[RPBE ΔSCF on r²SCAN+rVV10 geometries] clean C54-TiSi2(001) slab, surface Ti atom (bonded to H and 7 Si, and to C and Ga of the adsorbate; level with the adsorbate-free surface's top heavy atom) beside reacted GaEt3 (split into C4H10Ga (on Si and Ti) and C2H5 (on Si and Ti)), at a coverage of 0.64/nm² (remark: its lab check passed, but had no case like this; the thin slab distorts; the surface is metastable, as it has a lower form; other products may be lower): Ti 2p3/2 BE shift from the substrate signal = 0.44 eV
[PBEsol ΔSCF on r²SCAN+rVV10 geometries] bare TiN(100), surface Ti atom (bonded to 5 N, and to N of the adsorbate; level with the adsorbate-free surface's top heavy atom; one of 2 alike) beside intact adsorbed Hf(NMe2)4, coverage 0.86 per nm² (remark: its lab check passed, but had no case like this): Ti 2p3/2 BE shift from the substrate signal = 0.14 eV